At the DFT-PBEsol level, diffusion of Ni along the fcc Ag Σ5 (310)[001] symmetric tilt GB (remark: the same calculation in r2SCAN missed its lab check) shows a migration energy of the Ni–vacancy pair on Ag sites along [001] of 0.70 eV, a migration energy of the Ni–vacancy pair on Ag sites along [1-30] of 0.84 eV, a nickel interstitial or interstitialcy migration barrier in the [001] direction of 0.72 eV and a nickel interstitial or interstitialcy migration barrier in the [1-30] direction of 1.10 eV.